{"formula": "Si(100)-(2×1), with one F on each dimer atom", "case": "etch step (*Si)2(*SiF)SiF + HF(g) → (*Si)2SiF2 + *SiHF (HF breaking the Si-Si dimer bond; biaxially strained by +2%), 1.23 nm² cell", "xc": "transition-state theory on HSE06-D3(BJ)//r2SCAN+rVV10 with a ωB97M-V cluster correction", "remark": "r2SCAN+rVV10 missed its lab check on barriers", "log10 of the rate constant in s⁻¹ for passage from the adsorbed state through the TS at 25 °C": -13.4, "log10 of the rate constant in s⁻¹ for passage from the adsorbed state through the TS at 250 °C": -2.3, "log10 of the rate constant in s⁻¹ for passage from the adsorbed state through the TS at 600 °C": 3.5}
{"formula": "(2×1) Ge(100) with one hydrogen atom chemisorbed on each atom of the surface dimers", "case": "etch step (*Ge)2(*GeH)Ge(NH2) + HCl(g) → (*Ge)2GeCl(NH2) + *GeH2 (HCl breaking the Ge-Ge dimer bond), simulation cell of 1.28 nm²", "xc": "transition-state theory on RPBE//r2SCAN+rVV10", "remark": "r2SCAN+rVV10 missed its lab check on barriers; a higher saddle may lie on the way; a proton is already shared or passed in the adsorbed state", "log10 of the rate constant in s⁻¹ for passage from the adsorbed state through the TS at 25 °C": -11.1, "log10 of the rate constant in s⁻¹ for passage from the adsorbed state through the TS at 250 °C": -0.6}
{"formula": "α-cristobalite SiO2(101) surface with 4.9 single silanols/nm²", "case": "etch step (*O)2GeF2 + HF(g) + H2O(g) → (*O)GeF3 + *OH + H2O(g) (HF breaking the Ge-O back bond, with H2O as the proton's relay; once the site has reacted with 1 HF; Ge in place of the reacting Si atom), simulation cell of 1.63 nm²", "xc": "transition-state theory on r2SCAN+rVV10", "remark": "this method missed its lab check on barriers; the products lie above the transition state; the saddle may be that of another motion", "log10 of the rate constant in s⁻¹ for passage from the adsorbed state through the TS at 25 °C": -2.2, "log10 of the rate constant in s⁻¹ for passage from the adsorbed state through the TS at 250 °C": 4.3, "log10 of the rate constant in s⁻¹ for passage from the adsorbed state through the TS at 600 °C": 7.7}
{"formula": "adsorbate-free Co(0001)", "case": "reaction OMe* → H2C=O* + H* (ligand's decomposition on a metal; following MeOH → OMe* + H), A = 0.84 nm² per surface cell", "xc": "transition-state theory on RPBE//r2SCAN+rVV10", "log10 of k in 1/s for the activated step at a temperature of 100 °C": 0.5, "log10 of k in 1/s for the activated step at a temperature of 200 °C": 3.1, "log10 of k in 1/s for the activated step at a temperature of 300 °C": 4.8, "log10 of k in 1/s for the activated step at a temperature of 400 °C": 6.0}
{"formula": "Cl-treated α-Al2O3(0001) with 5.1 terminal Cl and 5.1 μ-OH per nm²", "case": "reaction O-H* + ZnEt2 → O-ZnEt* + C2H6 (first ligand exchange), A = 1.37 nm² per surface cell", "xc": "transition-state theory on r2SCAN+rVV10", "remark": "this method missed its lab check on barriers; a lower path may exist", "common logarithm of the rate constant in s⁻¹ for the adsorbed reactant to cross the barrier at 100 °C": 5.8, "common logarithm of the rate constant in s⁻¹ for the adsorbed reactant to cross the barrier at 200 °C": 7.3, "common logarithm of the rate constant in s⁻¹ for the adsorbed reactant to cross the barrier at 300 °C": 8.3, "common logarithm of the rate constant in s⁻¹ for the adsorbed reactant to cross the barrier at 400 °C": 9.0}
{"formula": "otherwise hydrogen-terminated Si(001)-2×1 surface", "case": "reaction Ga(CH3)2* + H* → GaCH3* + CH4(g) (elimination from an adsorbed fragment; the group's CH3 leaves with the other site's H) at neighbouring atoms of two dimers in one row (Ge-Ga(CH3)2 and Ge-H), in-plane supercell area of 2.36 nm²", "xc": "transition-state theory on rev-vdW-DF2//r2SCAN+rVV10", "remark": "not checked against measurements", "decimal log of the per-second rate constant for surmounting the reaction barrier at 400 °C": 1.4, "decimal log of the per-second rate constant for surmounting the reaction barrier at 600 °C": 4.0, "decimal log of the per-second rate constant for surmounting the reaction barrier at 800 °C": 5.6, "decimal log of the per-second rate constant for surmounting the reaction barrier at 1000 °C": 6.7}
{"formula": "otherwise clean AlN(10-10)", "case": "reaction Al(CH3)2* → AlCH3* + CH3* (decomposition of an adsorbed fragment; the group's CH3 moves to a surface Al atom that is three or more bonds from its site, and its Al atom bonds to a surface N atom that is two bonds from its site) at two bonded surface atoms (Al-H and N-Al(CH3)2), 1.23 nm² cell", "xc": "transition-state theory on HSE06-D3(BJ)//r2SCAN+rVV10", "remark": "r2SCAN+rVV10 missed its lab check on barriers", "decimal log of the per-second rate constant for surmounting the reaction barrier at 1100 °C": 11.8, "decimal log of the per-second rate constant for surmounting the reaction barrier at 1350 °C": 11.9, "decimal log of the per-second rate constant for surmounting the reaction barrier at 1600 °C": 12.0}
{"formula": "amorphous Si2N2O with 1.7 NH2, 3.4 OH and 3.4 NH per nm²", "case": "etch step (*NH)2(*O)Si(OH) + HF(g) + HF(g) → (*NH)2SiF(OH) + *OH + HF(g) (HF breaking the Si-O back bond, with a second HF as the proton's relay), at the Si that starts bonded to O at 1.62, O at 1.66, N at 1.70 and N at 1.73 Å, whose 1.66 Å bond breaks, 1.18 nm² cell", "xc": "transition-state theory on rev-vdW-DF2//r2SCAN+rVV10", "remark": "r2SCAN+rVV10 missed its lab check on barriers; a higher saddle may lie on the way; a lower path may exist; its edge-sharing tetrahedra may be unusually reactive; one patch of a glass that a learned potential made; one site of one small amorphous model; the surface is metastable, as it has a lower form", "log10 of the rate constant in s⁻¹ for passage from the adsorbed state through the TS at 25 °C": -32.3, "log10 of the rate constant in s⁻¹ for passage from the adsorbed state through the TS at 250 °C": -13.0, "log10 of the rate constant in s⁻¹ for passage from the adsorbed state through the TS at 600 °C": -2.8}
{"formula": "hydroxylated anatase TiO2(001) with 4.7 terminal OH/nm²", "case": "reaction O-Ti(NMe2)3* → O-Ti(NMe2)(NMeCH2)* + HNMe2 (hydrogen transfer between ligands; following O-H* + Ti(NMe2)4 → O-Ti(NMe2)3* + HNMe2; the grafted Ti is bonded to one O of the surface), A = 1.28 nm² per surface cell", "xc": "transition-state theory on rev-vdW-DF2//r2SCAN+rVV10", "remark": "not checked against measurements; the products lie above the transition state; the starting surface has a lower form", "log10 of k in 1/s for the activated step at a temperature of 100 °C": -7.4, "log10 of k in 1/s for the activated step at a temperature of 200 °C": -3.3, "log10 of k in 1/s for the activated step at a temperature of 300 °C": -0.5, "log10 of k in 1/s for the activated step at a temperature of 400 °C": 1.4}
{"formula": "hydroxylated wurtzite ZnO(0001) facet with bridging OH groups at a density of 5.6 per square nanometre", "case": "reaction O-H* + O-ZnMe* → (O)2Zn* + CH4 (later ligand exchange; following O-H* + ZnMe2 → O-ZnMe* + CH4; the grafted Zn is bonded to one O and one OH of the surface), in-plane supercell area of 1.08 nm²", "xc": "transition-state theory on r2SCAN+rVV10", "remark": "this method missed its lab check on barriers; may be largely strain; the polar slab has an unscreened field", "decimal log of the per-second rate constant for surmounting the reaction barrier at 100 °C": -7.1, "decimal log of the per-second rate constant for surmounting the reaction barrier at 200 °C": -3.1, "decimal log of the per-second rate constant for surmounting the reaction barrier at 300 °C": -0.5, "decimal log of the per-second rate constant for surmounting the reaction barrier at 400 °C": 1.3}
{"formula": "β-Si3N4(0001) with 6.0 Cl and 6.0 NH per nm²", "case": "etch step (*N)2(*NH)SiCl + HF(g) + H2O(g) → (*N)2SiClF + *NH2 + H2O(g) (HF breaking the Si-N back bond (to *NH), with H2O as the proton's relay), 1.50 nm² cell", "xc": "transition-state theory on rev-vdW-DF2//r2SCAN+rVV10", "remark": "r2SCAN+rVV10 missed its lab check on barriers; a lower path may exist; the path runs on past a lower adduct", "log10 of the rate constant in s⁻¹ for passage from the adsorbed state through the TS at 25 °C": -26.0, "log10 of the rate constant in s⁻¹ for passage from the adsorbed state through the TS at 250 °C": -11.0, "log10 of the rate constant in s⁻¹ for passage from the adsorbed state through the TS at 600 °C": -3.2}
{"formula": "adsorbate-free Ta(110)", "case": "reaction NMe2* + H* → HNMe2 (ligand's removal by adsorbed hydrogen; following HNMe2 → NMe2* + H*), A = 1.23 nm² per surface cell", "xc": "transition-state theory on RPBE//r2SCAN+rVV10", "remark": "not checked against measurements", "log10 of k in 1/s for the activated step at a temperature of 100 °C": -6.3, "log10 of k in 1/s for the activated step at a temperature of 200 °C": -2.0, "log10 of k in 1/s for the activated step at a temperature of 300 °C": 0.8, "log10 of k in 1/s for the activated step at a temperature of 400 °C": 2.8}
{"formula": "GaN(0001) with 0.75 ML Cl (relative to top-layer Ga)", "case": "ligand transfer Cl* + Hhfac → hfac* + HCl, which hands hfac to a top Ga atom (originally bonded to 3 N and 2 Cl), surface area of 1.05 nm² per cell", "xc": "transition-state theory on ωB97M-V//r2SCAN+rVV10", "remark": "r2SCAN+rVV10 missed its lab check on barriers; a higher saddle may lie on the way; a lower path may exist; the polar slab has an unscreened field", "lg(k/s⁻¹) at 150 °C, reactant already adsorbed": -0.2, "lg(k/s⁻¹) at 250 °C, reactant already adsorbed": 2.2, "lg(k/s⁻¹) at 350 °C, reactant already adsorbed": 3.8}
{"formula": "otherwise clean GaAs(110), strained by −1.5% in its plane", "case": "reaction CH3* + H* → CH4(g) (recombinative desorption) at two bonded surface atoms (Ga-CH3 and As-H), 1.31 nm² cell", "xc": "transition-state theory on RPBE//r2SCAN+rVV10", "remark": "r2SCAN+rVV10 missed its lab check on barriers; a higher saddle may lie on the way", "log10 of k in 1/s for the activated step at a temperature of 400 °C": 2.4, "log10 of k in 1/s for the activated step at a temperature of 550 °C": 4.4, "log10 of k in 1/s for the activated step at a temperature of 700 °C": 5.7}
{"formula": "amorphous HfO2 surface with 6.7 OH groups per square nanometer", "case": "reaction O-TiCl3* + H2O → O-TiCl2(OH)* + HCl (co-reactant's ligand exchange; following O-H* + TiCl4 → O-TiCl3* + HCl; the grafted Ti is bonded to one O and one OH of the surface), in-plane supercell area of 1.19 nm²", "xc": "transition-state theory on rev-vdW-DF2//r2SCAN+rVV10", "remark": "r2SCAN+rVV10 missed its lab check on barriers; one patch of a glass that a learned potential made; the products lie above the transition state", "lg(k/s⁻¹) for passage over the barrier from the adsorbed state at 300 °C": 8.4, "lg(k/s⁻¹) for passage over the barrier from the adsorbed state at 400 °C": 8.9}